Calculated properties

BiNi₂Sc₅ in No. 140; r2SCAN; electron occupation of the 3d subshell per scandium atom 1.9; occupied Sc 3d band center relative to the Fermi level -1.56 eV; electron occupation of the 3d subshell per nickel atom 8.8; occupied Ni 3d band center relative to the Fermi level -2.13 eV; electron occupation of the 6s subshell per bismuth atom 1.7; occupied Bi 6s band center relative to the Fermi level -11.60 eV
Zr2N2Se in P63/mmc; r2SCAN; electron occupation of the 4d subshell per zirconium atom 2.1; occupied Zr 4d band centre relative to the VBM -3.73 eV; electron occupation of the 2p subshell per nitrogen atom 4.1; occupied N 2p band centre relative to the VBM -3.36 eV; electron occupation of the 4p subshell per selenium atom 4.7; occupied Se 4p band centre relative to the VBM -2.79 eV
Ga₄Yb in No. 12; r2SCAN; electron occupation of the 4p subshell per gallium atom 2.1; occupied Ga 4p band center relative to the Fermi level -4.06 eV
RhTa₅ in No. 12; r2SCAN; electron occupation of the 5d subshell per tantalum atom 4.0; occupied Ta 5d band center relative to the Fermi level -2.17 eV; electron occupation of the 4d subshell per rhodium atom 8.2; occupied Rh 4d band center relative to the Fermi level -3.38 eV